First-principles data

low-density non-crystalline InGaZnO<sub>4</sub> (mass density 5.24 g/cm³), 24 In atoms, pristine, quenched model 1 by r²SCAN with semicore states (remark: such values missed their lab check, which had only other elements; a learned potential made the glass) → mean absolute ¹¹⁵In NQCC (C_Q) over all In nuclei 249 MHz, mean absolute ¹¹⁵In C_Q of the 18 InO5 sites 264 MHz, mean absolute ¹¹⁵In C_Q of the 4 InO6 sites 173 MHz
amorphous In-Ga-Zn oxide (In:Ga:Zn = 4:2:3), 32 In atoms, defect-free, quenched sample 1 by DFT (r2SCAN) (remark: such values missed their lab check, which had only other elements; a learned potential made the glass) → mean absolute ¹¹⁵In NQCC (C_Q) over all In nuclei 194 MHz, mean absolute ¹¹⁵In C_Q of the 14 InO5 sites 197 MHz, mean absolute ¹¹⁵In C_Q of the 17 InO6 sites 182 MHz
amorphous In-Ga-Zn oxide (In:Ga:Zn = 1:2:1), 18 In atoms, defect-free, quenched sample 4 by r²SCAN with semicore states (remark: such values missed their lab check, which had only other elements; a learned potential made the glass) → mean absolute ¹¹⁵In NQCC (C_Q) over all In nuclei 212 MHz, mean absolute ¹¹⁵In C_Q of the 7 InO5 sites 229 MHz, mean absolute ¹¹⁵In C_Q of the 11 InO6 sites 201 MHz